Computed values

We ran HSE06 on Ag₂Au₆Si (P-62m) and found that its calculated band gap is 0.00 eV.

When Tl3Mg2F7 (I4/mmm) is calculated with r2SCAN, the Tl 6s electron count per atom (filled states) is 1.8, the normalized first moment of the occupied Tl 6s projected density of states about the VBM is -2.31 eV, the Tl 6p electron count per atom (filled states) is 0.5, the normalized first moment of the occupied Tl 6p projected density of states about the VBM is -3.48 eV, the F 2p electron count per atom (filled states) is 5.7 and the normalized first moment of the occupied F 2p projected density of states about the VBM is -3.11 eV.

We ran r2SCAN on Ca₂Au₇Sn (P-4m2) and found that its average partial charge on calcium by Bader partitioning is 1.50 e, its average partial charge on gold by Bader partitioning is -0.53 e and its average partial charge on tin by Bader partitioning is 0.69 e.

When Mg₂Pd₂In (Fdd2) is calculated with r2SCAN, the Mg-site Vzz is 0.83 ×10²¹ V/m², the ηQ(Mg) is 0.36, the Mg quadrupolar coupling magnitude is 3.99 MHz, the highest Mg NQR frequency is 1.17 MHz, the Pd-site Vzz is -9.65 ×10²¹ V/m² and the ηQ(Pd) is 0.24.